* aluminum tantalate (AlTaO4) [C2/m], Fe interstitial: the study of a defect (r2SCAN, against HSE06's band edges) mid-gap defect formation energy in the most favourable chemical-potential limit 0.81 eV, interstitial formation energy at mid-gap (elemental reference) 0.81 eV
* rhombohedral BiAlO3 [R3c], interstitial N: the study of a defect (r2SCAN, against HSE06's band edges) mid-gap defect formation energy in the most favourable chemical-potential limit 5.95 eV, interstitial formation energy at mid-gap (elemental reference) 4.92 eV
* ordered In0.5Al0.5N [Pmc21], Be-on-Al substitution: the study of a defect (r2SCAN, against HSE06's band edges, with one trapped carrier's self-interaction removed) mid-gap defect formation energy in the most favourable chemical-potential limit 1.84 eV
* ordered Mg0.4Cd0.6Se [I-4m2], Na-on-Mg substitution: the study of a defect (r2SCAN+rVV10, against HSE06's band edges, with one trapped carrier's self-interaction removed) mid-gap defect formation energy in the most favourable chemical-potential limit 0.65 eV
* β-tin monosulfide [Cmcm], C interstitial: the study of a defect (r2SCAN+rVV10, against HSE06's band edges) mid-gap defect formation energy in the most favourable chemical-potential limit 3.30 eV, interstitial formation energy at mid-gap (elemental reference) 3.30 eV
* bismuth oxytelluride (Bi2O2Te) [I4/mmm], S interstitial: the study of a defect (r2SCAN, against HSE06's band edges) mid-gap defect formation energy in the most favourable chemical-potential limit 2.02 eV, interstitial formation energy at mid-gap (elemental reference) 1.21 eV
* open-framework Si (Si24) [Cmcm], As on Si's site: the study of a defect (r2SCAN, against HSE06's band edges) mid-gap defect formation energy in the most favourable chemical-potential limit 0.33 eV
* Sn3WO6 [C2/c], Cu interstitial: the study of a defect (r2SCAN+rVV10, against HSE06's band edges) mid-gap defect formation energy in the most favourable chemical-potential limit 0.35 eV, interstitial formation energy at mid-gap (elemental reference) 0.32 eV
* BeSnP2 [I-42d], interstitial S: the study of a defect (r2SCAN, against HSE06's band edges) mid-gap defect formation energy in the most favourable chemical-potential limit 3.51 eV, interstitial formation energy at mid-gap (elemental reference) 2.06 eV
* Sc2GeTe4 [C2/m], Li on Ge's site: the study of a defect (r2SCAN+rVV10, against HSE06's band edges) mid-gap defect formation energy in the most favourable chemical-potential limit -0.55 eV, E_form (lowest-energy defect site, midgap E_F, growth conditions favouring the defect) -0.55 eV
* SrNb8O14 [Pbam], Cu interstitial: the study of a defect (r2SCAN, against HSE06's band edges) mid-gap defect formation energy in the most favourable chemical-potential limit 2.11 eV, interstitial formation energy at mid-gap (elemental reference) 2.11 eV
* ordered Sn0.75Ge0.25O2 [Immm], Sb-on-Ge substitution: the study of a defect (r2SCAN, against HSE06's band edges) mid-gap defect formation energy in the most favourable chemical-potential limit -1.60 eV, E_form (lowest-energy defect site, midgap E_F, growth conditions favouring the defect) -1.60 eV
* perovskite YGaO3 [Pnma], Ag interstitial: the study of a defect (r2SCAN, against HSE06's band edges) mid-gap defect formation energy in the most favourable chemical-potential limit 6.41 eV, interstitial formation energy at mid-gap (elemental reference) 6.41 eV
* AgC2N3 [P3121], interstitial O: the study of a defect (r2SCAN+rVV10, against HSE06's band edges) mid-gap defect formation energy in the most favourable chemical-potential limit 2.19 eV, interstitial formation energy at mid-gap (elemental reference) 0.12 eV
* ordered InSb0.5As0.5 [P-4m2], Fe-on-In substitution: the study of a defect (r2SCAN+rVV10, against HSE06's band edges) mid-gap defect formation energy in the most favourable chemical-potential limit 1.14 eV
* rhombohedral aluminum carbide, B-on-C substitution: the study of a defect (r2SCAN+rVV10, against HSE06's band edges) mid-gap defect formation energy in the most favourable chemical-potential limit 0.10 eV
* TiV2O7 [Pa-3], Mn-on-Ti substitution: the study of a defect (r2SCAN, against HSE06's band edges) mid-gap defect formation energy in the most favourable chemical-potential limit 0.19 eV
* ZnIn2SnSb4 [I-42m], interstitial Li: the study of a defect (r2SCAN, against HSE06's band edges) mid-gap defect formation energy in the most favourable chemical-potential limit 0.20 eV, interstitial formation energy at mid-gap (elemental reference) -0.77 eV
* Mg2CdSe3 [Cc], interstitial Al: the study of a defect (r2SCAN+rVV10, against HSE06's band edges, with one trapped carrier's self-interaction removed) mid-gap defect formation energy in the most favourable chemical-potential limit 1.97 eV, interstitial formation energy at mid-gap (elemental reference) 1.54 eV
* beta′-MoO3 [P21/c], Ge on Mo's site: the study of a defect (r2SCAN, against HSE06's band edges) mid-gap defect formation energy in the most favourable chemical-potential limit 3.42 eV
* TlAgS [Pnma], H interstitial: the study of a defect (r2SCAN, against HSE06's band edges) mid-gap defect formation energy in the most favourable chemical-potential limit 1.04 eV
* InAsS4 [I-4], Sn-on-In substitution: the study of a defect (r2SCAN+rVV10, against HSE06's band edges) mid-gap defect formation energy in the most favourable chemical-potential limit 0.56 eV
* LuAP perovskite, Sc interstitial: the study of a defect (r2SCAN, against HSE06's band edges) mid-gap defect formation energy in the most favourable chemical-potential limit 7.31 eV, interstitial formation energy at mid-gap (elemental reference) 5.91 eV
* In2AlP3 [I-4m2], Cu-on-Al substitution: the study of a defect (r2SCAN, against HSE06's band edges, with one trapped carrier's self-interaction removed) mid-gap defect formation energy in the most favourable chemical-potential limit 1.07 eV, E_form (lowest-energy defect site, midgap E_F, growth conditions favouring the defect) 1.07 eV